First-principles data

compound & symmetry & method & remark & formation energy [eV per atom] \\
\hline
Rb4HClBr2 & P2/m & SevenNet-0 (machine-learned potential) & - & -1.47 \\
Na2PdF6 & P-3m1 & SevenNet-l3i5 (machine-learned potential) & - & -1.99 \\
Cd4Hg3S6Se & R3m & DFT (LDA) & doubtful: it includes the strain energy of another functional's geometry & -0.46 \\
Ti3Ir2Pd & P4/mmm & DFT (r2SCAN) & - & -0.81 \\
Ti2TaAl3 & P2/m & DFT (r2SCAN) & - & -0.41 \\
hafnium disulfide & P2_1/c & hybrid DFT (HSE06) & doubtful: it includes the strain energy of another functional's geometry & -1.64 \\
GaAl3As2PSb & Pm & BEEF-vdW & - & -0.36 \\
ZrZnSn & P63/mmc & AM05 & - & -0.31 \\
Ag2Cu4AsPS8 & Pm & MACE-MPA-0 (machine-learned potential) & - & -0.21 \\
chalcopyrite MgSiSb2 & - & DFT (PBEsol) & - & -0.02 \\
LuScTi2O7 & C2 & DFT (LDA) & doubtful: it includes the strain energy of another functional's geometry & -3.61 \\
RbNaMgO2 & C2/c & AM05 & - & -1.78 \\
PdAuNiSn2 & P3m1 & RPA@r2SCAN & - & -0.28 \\
Nb4CN & I-4m2 & hybrid DFT (HSE06) & doubtful: it includes the strain energy of another functional's geometry & -0.71 \\
GaSBr & C2/m & r2SCAN+rVV10 & - & -1.00 \\
BaCa2As2 & P-3m1 & PET-MAD-S 1.6+D3(BJ) (machine-learned potential) & - & -1.44 \\